[r2SCAN] SrAg9Sn2 (R-3m): heat of formation = -0.1 eV per atom
[r2SCAN] ZrNbNi2Ge4 (P4mm): cell volume per atom = 15 Å³ per atom
[r2SCAN+rVV10] BaSr(CN2)I2 (Cm): me* along b = 0.54 m_e, effective electron mass in the c direction = 0.79 m_e, electron effective mass perpendicular to the bc plane = 2.3 m_e
[r2SCAN] HfCoGa2 (I4mm): average interband contribution to Im(ε) in the 800–2500 nm range = 31
[r2SCAN + spin-orbit coupling] Ru2MnAl (Fm-3m): anisotropy constant K = -0.49 MJ/m³, E_MAE = -0.16 meV per magnetic atom
[r2SCAN] LiPaNSe (R-3m): density-of-states mass of conduction electrons = 7.9 m_e, effective density of states in the conduction band at 300 K = 5.6e+20 per cm³, gap to the next-higher conduction band in the same spin channel = 0.09 eV, valence-band hole effective mass = 9.1 m_e, valence-band density-of-states effective mass = 17 m_e, valence-band effective DOS at 300 K = 1.7e+21 per cm³
[r2SCAN + spin-orbit coupling] CsHTe (Amm2): energy separation of the spin-split valence bands = 0.00 meV, spin splitting ΔCB = 2 meV
[r2SCAN] Ag9GaAl2 (P4/mmm): unscreened intraband plasma energy = 7.86 eV, minimum unscreened plasma energy over polarizations = 7.78 eV, localized surface plasmon resonance quality factor −ε1/ε2 at 633 nm = 2.1, absorptance averaged over the solar spectrum in the opaque limit = 18 %, visible light transmission (VLT) through a 10 nm film = 37 %, hyperbolic window width = 0.00 eV